DFT-r2SCAN run on YSnO2N (#185) finished: enthalpy of formation = -2.21 eV per atom
r²SCAN+rVV10 run on CsKZnCl4 (#11) finished: enthalpy of formation = -2.01 eV per atom
r²SCAN+rVV10 run on Na2HgIn2Br6 (C2/m) finished: enthalpy of formation = -1.08 eV per atom
r²SCAN+rVV10 run on Ra2HgO2Br2 (#12) finished: enthalpy of formation = -2.14 eV per atom
DFT-r2SCAN run on Ti4HgGaN2 (#187) finished: enthalpy of formation = -1.23 eV per atom
DFT-r2SCAN run on ZrRu3B (#221) finished: enthalpy of formation = -0.50 eV per atom
DFT-r2SCAN run on stage-1 LiC6 finished: enthalpy of formation = -0.03 eV per atom
r²SCAN+rVV10 run on Ag8AuTe6 (#148) finished: enthalpy of formation = -0.01 eV per atom